{"formula": "In2AlGaS2Te2", "sg": "C2", "xc": "GGA-PBE", "mean nearest-neighbour (NN) distance of gallium for a coordination number of 2 [Å]": 2.348, "mean nearest-neighbour (NN) distance of aluminum for a coordination number of 2 [Å]": 2.588}